DFT results

YAg$_{7}$F$_{12}$ (P$\bar{1}$, #2) by r2SCAN meta-GGA -> mean Bader charge (Ag) 0.91 e, mean Bader charge (Y) 2.39 e, mean Bader charge (F) -0.73 e
La3Sb2Se (Immm) by r2SCAN+rVV10 -> states at the Fermi level 0.34 per eV per atom
CoNiIr$_{2}$ (I$\bar{4}$m2, #119) by r2SCAN meta-GGA -> states at the Fermi level per eV per atom of its element (Co 3d) 0.99, states at the Fermi level per eV per atom of its element (Ni 3d) 0.66, states at the Fermi level per eV per atom of its element (Ir 5d) 0.56
La$_{5}$AsS$_{5}$ (C2/m, #12) by r2SCAN+rVV10 -> interband ε2 (3 eV) 2.6, interband ε2 (5 eV) 6.0
NiRu4Ir7 (P-1) by r2SCAN meta-GGA -> volume 14 Å³ per atom
Ba$_{3}$Cu$_{2}$HgO$_{6}$ (P4/mmm, #123) by r2SCAN meta-GGA -> mean spins with what they induce (Cu) 0.58 μB
Ta$_{2}$GaB (P6$_{3}$/mmc, #194) by r2SCAN meta-GGA -> elastic constant (C11) 335 GPa, elastic constant (C12) 110 GPa, elastic constant (C13) 127 GPa, elastic constant (C33) 290 GPa, elastic constant (C44) 150 GPa
SrIn$_{2}$Te$_{2}$Se$_{2}$ (Cccm, #66) by r2SCAN + spin-orbit coupling -> valence spin splitting 0.00 meV, valence spin splitting coefficient α 0.00 eV Å, conduction spin splitting 0.00 meV, conduction spin splitting coefficient α 0.00 eV Å
RbNaAg$_{2}$Se$_{2}$ (P$\bar{3}$m1, #164) by r2SCAN+rVV10 -> distance to the next valence band 0.00 eV
C$_{12}$H$_{30}$IKN$_{6}$O$_{6}$ (R$\bar{3}$, #148) by r2SCAN+rVV10 -> electrons per atom (filled shells, N 2p) 4.0, band centre from the valence band top (filled shells, N 2p) -4.67 eV, electrons per atom (filled shells, H 1s) 0.6, band centre from the valence band top (filled shells, H 1s) -5.68 eV, electrons per atom (filled shells, I 5p) 5.7, band centre from the valence band top (filled shells, I 5p) -0.11 eV
InCr$_{3}$S$_{5}$ (C2/m, #12) by HSE06 hybrid DFT -> calculated least direct gap 1.86 eV
TaNbCTe$_{2}$ (P3m1, #156) by r2SCAN+rVV10 -> mean interband ε2 from 800 to 2500 nm 25